{"compound": "HfSiO4", "space_group": "I41/amd", "system": "Si on Hf's site next to Y on Hf's site", "method": "PBE0", "(0/−1) level relative to the valence band maximum [eV]": 1.52, "(−1/−2) level relative to the valence band maximum [eV]": 5.63, "(−2/−3) level relative to the valence band maximum [eV]": 6.25}
{"compound": "BiMgSr2Sb", "space_group": "Cmc2_1, No. 36", "system": "vacancy on the Bi sublattice (V_Bi)", "method": "r2SCAN+rVV10 with HSE06 band edges", "(+2/+1) level relative to the valence band maximum [eV]": 0.09, "(+2/+1) level's depth below the conduction band minimum [eV]": 1.08, "(+1/0) level relative to the valence band maximum [eV]": 0.98, "(+1/0) level's depth below the conduction band minimum [eV]": 0.20}
{"compound": "SiS2 (silicon disulfide)", "space_group": "P2_1/c, No. 14", "system": "S interstitial (S_i)", "method": "HSE06 hybrid DFT", "(+1/0) level relative to the valence band maximum [eV]": 0.63, "(+1/0) level's depth below the conduction band minimum [eV]": 3.45, "(0/−2) level relative to the valence band maximum [eV]": 3.49, "(0/−2) level's depth below the conduction band minimum [eV]": 0.59}
{"compound": "Y3GaS6", "space_group": "Cmc21", "system": "N on S's site, site 8b at 0.16 0.23 0.8", "method": "r2SCAN with HSE06 band edges", "(+1/−1) level relative to the valence band maximum [eV]": 0.83, "(+1/−1) level's depth below the conduction band minimum [eV]": 2.27}
{"compound": "CdZnTe2", "space_group": "R3m", "system": "interstitial Cd", "method": "r2SCAN+rVV10 with HSE06 band edges", "remark": "further charges may be stable", "(+2/+1) level relative to the valence band maximum [eV]": 1.30, "(+2/+1) level's depth below the conduction band minimum [eV]": 0.39, "(+1/0) level relative to the valence band maximum [eV]": 1.31, "(+1/0) level's depth below the conduction band minimum [eV]": 0.37}
{"compound": "Ta2Sr4O9", "space_group": "P6_3/m, No. 176", "system": "H interstitial (H_i)", "method": "r2SCAN with HSE06 band edges", "(+1/−1) level relative to the valence band maximum [eV]": 3.79, "(+1/−1) level's depth below the conduction band minimum [eV]": 2.10}
{"compound": "MgAl2Se4", "space_group": "R-3m", "system": "Li on Mg's site", "method": "DD-RSH-CAM", "remark": "further charges may be stable", "(+1/0) level relative to the valence band maximum [eV]": 0.16, "(+1/0) level's depth below the conduction band minimum [eV]": 2.53, "(0/−1) level relative to the valence band maximum [eV]": 0.69, "(0/−1) level's depth below the conduction band minimum [eV]": 2.00}
{"compound": "h-boron nitride", "space_group": "P6_3/mmc, No. 194", "system": "B-on-N antisite (B_N)", "method": "r2SCAN meta-GGA", "remark": "B_N(+1) may not be converged", "(+1/0) level relative to the valence band maximum [eV]": 0.28}
{"compound": "Mg3BN3", "space_group": "P63/mmc", "system": "interstitial H", "method": "HSE06 hybrid DFT", "(+1/−1) level relative to the valence band maximum [eV]": 2.18, "(+1/−1) level's depth below the conduction band minimum [eV]": 0.36}
{"compound": "HgAg2GeSeS3", "space_group": "Cm, No. 8", "system": "vacancy on the S sublattice (V_S), crystallographic site 4b, atomic coordinates (0.37, 0.28, 0.25)", "method": "HSE06 hybrid DFT", "remark": "further charges may be stable", "(+2/0) level relative to the valence band maximum [eV]": 0.59, "(+2/0) level's depth below the conduction band minimum [eV]": 0.46}
{"compound": "CuYTe2", "space_group": "P3m1, No. 156", "system": "N incorporated on the Te sublattice (N_Te), Wyck. 1b, frac. coords. 1/3 2/3 0.75", "method": "HSE06 hybrid DFT", "(0/−1) level relative to the valence band maximum [eV]": 0.02, "(0/−1) level's depth below the conduction band minimum [eV]": 1.10}
{"compound": "C16H6O8Pb2", "space_group": "C2/m, No. 12", "system": "vacancy on the H sublattice (V_H), Wyckoff position 8j (0.09, 0.38, 0.72)", "method": "HSE06 hybrid DFT", "(+1/0) level relative to the valence band maximum [eV]": 1.88, "(+1/0) level's depth below the conduction band minimum [eV]": 1.37, "(0/−1) level relative to the valence band maximum [eV]": 2.55, "(0/−1) level's depth below the conduction band minimum [eV]": 0.70}
{"compound": "MgSrSi", "space_group": "Pnma, No. 62", "system": "Mg interstitial (Mg_i)", "method": "DD-RSH-CAM", "remark": "further charges may be stable", "(+2/+1) level relative to the valence band maximum [eV]": 0.24, "(+2/+1) level's depth below the conduction band minimum [eV]": 0.03, "(+1/0) level relative to the valence band maximum [eV]": 0.27, "(+1/0) level's depth below the conduction band minimum [eV]": 0.00}
{"compound": "Sn2O3", "space_group": "R-3", "system": "interstitial H", "method": "r2SCAN+rVV10 with HSE06 band edges", "(+1/−1) level relative to the valence band maximum [eV]": 1.87, "(+1/−1) level's depth below the conduction band minimum [eV]": 1.34}
{"compound": "GaZn3AgS5", "space_group": "P1, No. 1", "system": "N incorporated on the S sublattice (N_S), 1a site at (0.14, 0.52, 0.61)", "method": "r2SCAN with HSE06 band edges", "remark": "further charges may be stable", "(0/−1) level relative to the valence band maximum [eV]": 0.38, "(0/−1) level's depth below the conduction band minimum [eV]": 2.48}
{"compound": "B-Nb2O5", "space_group": "C2/c", "system": "interstitial Nb", "method": "HSE06 hybrid DFT", "remark": "further charges may be stable", "(+5/+4) level relative to the valence band maximum [eV]": 3.11, "(+5/+4) level's depth below the conduction band minimum [eV]": 0.99, "(+4/+3) level relative to the valence band maximum [eV]": 3.15, "(+4/+3) level's depth below the conduction band minimum [eV]": 0.95, "(+3/+2) level relative to the valence band maximum [eV]": 3.24, "(+3/+2) level's depth below the conduction band minimum [eV]": 0.86}
{"compound": "GaMgAgSe3", "space_group": "Cm, No. 8", "system": "H interstitial (H_i)", "method": "HSE06 hybrid DFT", "(+1/−1) level relative to the valence band maximum [eV]": 1.09, "(+1/−1) level's depth below the conduction band minimum [eV]": 0.21}
{"compound": "C12H16CaK2N12O16", "space_group": "C2/m", "system": "Ca on K's site", "method": "r2SCAN+rVV10 with HSE06 band edges", "remark": "further charges may be stable", "(+1/0) level relative to the valence band maximum [eV]": 4.61, "(+1/0) level's depth below the conduction band minimum [eV]": 1.59}
{"compound": "BeCd4Se5", "space_group": "I-4, No. 82", "system": "Se interstitial (Se_i)", "method": "HSE06 hybrid DFT", "(+2/+1) level relative to the valence band maximum [eV]": 0.33, "(+2/+1) level's depth below the conduction band minimum [eV]": 1.64, "(+1/0) level relative to the valence band maximum [eV]": 0.47, "(+1/0) level's depth below the conduction band minimum [eV]": 1.50}
{"compound": "rhombohedral lanthanum gallate", "space_group": "R-3c, No. 167", "system": "Mg incorporated on the La sublattice (Mg_La)", "method": "r2SCAN with HSE06 band edges", "remark": "further charges may be stable", "(+1/−1) level relative to the valence band maximum [eV]": 0.87, "(+1/−1) level's depth below the conduction band minimum [eV]": 4.60}
{"compound": "Pr2O2Te (praseodymium oxytelluride)", "space_group": "I4/mmm, No. 139", "system": "O interstitial (O_i)", "method": "HSE06 hybrid DFT", "remark": "further charges may be stable; 4f levels left out", "(0/−2) level relative to the valence band maximum [eV]": 1.21, "(0/−2) level's depth below the conduction band minimum [eV]": 1.15}
{"compound": "ZnV2O6", "space_group": "Pbcn", "system": "Ni on Zn's site", "method": "HSE06 hybrid DFT", "(+2/+1) level relative to the valence band maximum [eV]": 0.20, "(+2/+1) level's depth below the conduction band minimum [eV]": 3.31, "(+1/0) level relative to the valence band maximum [eV]": 0.47, "(+1/0) level's depth below the conduction band minimum [eV]": 3.03, "(0/−1) level relative to the valence band maximum [eV]": 3.24, "(0/−1) level's depth below the conduction band minimum [eV]": 0.26}
{"compound": "hexagonal lanthanum oxide", "system": "N-H pair (N_O–H_i)", "method": "r2SCAN meta-GGA", "remark": "the host may rearrange around N_O–H_i(+6); N_O–H_i(+6) may not be converged; N_O–H_i(+5) may not be converged", "(+6/+5) level relative to the valence band maximum [eV]": 0.26}
{"compound": "monoclinic ZrO2", "space_group": "P21/c", "system": "Ca on Zr's site next to Y on Zr's site", "method": "PBE0", "remark": "the host may rearrange around Ca_Zr–Y_Zr(-1)", "(−1/−3) level relative to the valence band maximum [eV]": 2.00}
{"compound": "quartz-type germanium dioxide", "system": "vacancy-H pair (V_Ge–H_i)", "method": "r2SCAN meta-GGA", "remark": "v_Ge–H_i(-3) may not be converged; v_Ge–H_i can rearrange into a lower defect", "(−1/−3) level relative to the valence band maximum [eV]": 3.15}
{"compound": "CaSr2O3", "space_group": "P-3m1, No. 164", "system": "Li incorporated on the Ca sublattice (Li_Ca)", "method": "DD-RSH-CAM", "(0/−1) level relative to the valence band maximum [eV]": 1.96, "(0/−1) level's depth below the conduction band minimum [eV]": 4.53}
{"compound": "low quartz (silica)", "system": "C incorporated on the O sublattice (C_O)", "method": "HSE06 hybrid DFT", "(+2/0) level relative to the valence band maximum [eV]": 1.96, "(+2/0) level's depth below the conduction band minimum [eV]": 5.82, "(0/−1) level relative to the valence band maximum [eV]": 5.11, "(0/−1) level's depth below the conduction band minimum [eV]": 2.68, "(−1/−2) level relative to the valence band maximum [eV]": 5.67, "(−1/−2) level's depth below the conduction band minimum [eV]": 2.11}
{"compound": "P2TeS6", "space_group": "R3, No. 146", "system": "H interstitial (H_i)", "method": "r2SCAN+rVV10 with HSE06 band edges", "remark": "further charges may be stable", "(+1/−1) level relative to the valence band maximum [eV]": 1.13, "(+1/−1) level's depth below the conduction band minimum [eV]": 0.86}
{"compound": "Sr3WO6 (tristrontium tungstate)", "space_group": "R-3, No. 148", "system": "F incorporated on the O sublattice (F_O), Wyckoff site 18f, x = 0.03, y = 0.18, z = 0.41", "method": "HSE06 hybrid DFT", "remark": "further charges may be stable", "(+1/0) level relative to the valence band maximum [eV]": 4.02, "(+1/0) level's depth below the conduction band minimum [eV]": 0.71}
{"compound": "Mg3Si6P8", "space_group": "P4332", "system": "Se on P's site, site 24e at 0.11 0.14 0.38", "method": "DD-RSH-CAM", "(+1/−1) level relative to the valence band maximum [eV]": 2.17, "(+1/−1) level's depth below the conduction band minimum [eV]": 0.66}
{"compound": "Ge4Te3Se", "space_group": "R3m", "system": "Ge vacancy, site 9b at 0.16 0.84 0.33", "method": "r2SCAN+rVV10 with HSE06 band edges", "remark": "Its formation energy is below zero at every Fermi level, so either the crystal takes up this defect in bulk, or a competing phase that would limit it isn't listed", "(0/−1) level relative to the valence band maximum [eV]": 0.00, "(0/−1) level's depth below the conduction band minimum [eV]": 0.48, "(−1/−2) level relative to the valence band maximum [eV]": 0.00, "(−1/−2) level's depth below the conduction band minimum [eV]": 0.48}
{"compound": "SrCF", "space_group": "C2/m, No. 12", "system": "H interstitial (H_i)", "method": "DD-RSH-CAM", "(+1/−1) level relative to the valence band maximum [eV]": 4.67, "(+1/−1) level's depth below the conduction band minimum [eV]": 2.40}